Simulation summary

C11H8BrN3O3 (P21, #4) was studied in r2SCAN+rVV10 shifted to the HSE06 gap, where its refractive index n for 589 nm light polarised at 48° to the c axis equals 1.72, its refractive index along the b axis at 589 nm equals 1.79 and its n (λ = 589 nm, E at 27° to a) equals 2.04.

NaTlSe2O8 (C2/m, #12) was studied in r2SCAN shifted to the HSE06 gap, where its n (λ = 589 nm, E at 26° to a) equals 1.82, its refractive index along the b axis at 589 nm equals 1.83 and its refractive index n for 589 nm light polarised at 25° to the c axis equals 1.87.